Q: What does r2SCAN give for Pd3Bi2S2 (I213)?
A: The magnetic moment per atom is 0.00 μB/atom.

Q: What does HSE06 give for neodymium(III) sulfate (C2/c, #15) (remark: 4f moments left out)?
A: The magnetic moment per atom is 0.00 μB/atom.

Task: estimate the PBEsol result for YRu₃B₂ (P6/mmm, #191).
Answer: shear modulus 116 GPa and modulus of elasticity 300 GPa

Task: estimate the r2SCAN result for Ba₂UO₅(110) surface (C2/c, #15).
Answer: surface energy 0.70 J/m²

Q: What does r2SCAN+rVV10 give for Mg2CoH5 (P4/nmm)?
A: The theoretical energy band gap is 0.38 eV.
Experimentally, Mg2CoH5 (P4/nmm) has a band gap of 2.0 eV (empty Mg p-states to valence band edge, X-ray absorption and emission).

Q: What does r2SCAN give for Bi₁₂O₁₆(PO₄) (I23, #197)?
A: The bulk modulus B0 is 57 GPa.

Q: What does HSEsol give for magnesium indium sulfide (P4₁22, #91)?
A: The magnetic moment per atom is 0.00 μB/atom.

Q: What does r2SCAN give for SnGeO₄ (I4₁md, #109)?
A: The shear modulus is 107 GPa and the modulus of elasticity is 277 GPa.